1. Ni1 Pd2 Te6 (#162): r2SCAN+rVV10 (remark: doubtful) mean density of states in a window of roughly ±0.2 eV centred on E_F 0.402 states/eV per atom
2. Cl1 H1 Sc1 (#166): rVV10 mean density of states in a window of roughly ±0.2 eV centred on E_F 0.222 states/eV per atom
3. Au7 Pd5, (100) film, t_film ≈ 13 Å, surface ∥ parent {10-12}_hex, Ni replacing the outermost Au: HISS mean density of states in a window of roughly ±0.2 eV centred on E_F 0.255 states/eV per atom, spin polarization near the Fermi level -3.86 %, maximum local spin moment 1.005 Bohr magnetons
4. Mg2 Pd3 Sb1, (11-20) film, thickness: approx. 9 Å, indexing: ordered cell, substitution: Li for outermost Mg: vdW-DF2 mean density of states in a window of roughly ±0.2 eV centred on E_F 0.406 states/eV per atom
5. ordered InP0.8As0.2 (#166), (11-20) facet, thickness t = 3.9 Å: PBEsol mean density of states in a window of roughly ±0.2 eV centred on E_F 0.324 states/eV per atom
6. S3 Sr1 Y2 (#164), (11-20) facet, thickness t = 7.9 Å: PBEsol mean density of states in a window of roughly ±0.2 eV centred on E_F 0.544 states/eV per atom
7. Ir2 Rh1 Sc4 (#166), (0001) facet, thickness t = 14.6 Å: PBEsol mean density of states in a window of roughly ±0.2 eV centred on E_F 0.537 states/eV per atom
8. Sr2Au2Bi, (110) film, about 14 Å thick (on the ordered crystal's own axes), with Ca for the outermost Sr: HSE06 mean density of states in a window of roughly ±0.2 eV centred on E_F 0.233 states/eV per atom
9. D019 Ti3Sn (P63/mmc), (10-11) surface, 6.9 Å film: PBEsol mean density of states in a window of roughly ±0.2 eV centred on E_F 1.460 states/eV per atom
10. ScTiN (Pnma), (100) surface, 10.6 Å film: optB86b-vdW (remark: doubtful: the cells may differ in a second way, such as a distortion that only some of them made, so their differences needn't come from the stated change) mean density of states in a window of roughly ±0.2 eV centred on E_F 0.846 states/eV per atom
11. S2 Se2 Sn1 V1 (#10): r2SCAN+D3(BJ) mean density of states in a window of roughly ±0.2 eV centred on E_F 0.522 states/eV per atom, spin polarization near the Fermi level 68.39 %, maximum local spin moment 1.302 Bohr magnetons
12. TiCoAl (I4mm): BEEF-vdW mean density of states in a window of roughly ±0.2 eV centred on E_F 0.972 states/eV per atom, average v_F 2.231 10⁵ m/s
13. Ag1 Al8 (#139), (101) facet, thickness t = 10.9 Å: r2SCAN+SOC mean density of states in a window of roughly ±0.2 eV centred on E_F 0.437 states/eV per atom
14. Ti2WNi (P4/mmm), (110) surface, 10.9 Å film: HSE06 mean density of states in a window of roughly ±0.2 eV centred on E_F 0.714 states/eV per atom
15. Cr1 Na3 O4 (#121), (100) facet, thickness t = 10.0 Å: r2SCAN mean density of states in a window of roughly ±0.2 eV centred on E_F 0.306 states/eV per atom, spin polarization near the Fermi level 100 %, maximum local spin moment 1.070 Bohr magnetons
16. Au1 Hf1 In1 (#139), (110) facet, thickness t = 7.2 Å: PBEsol mean density of states in a window of roughly ±0.2 eV centred on E_F 0.553 states/eV per atom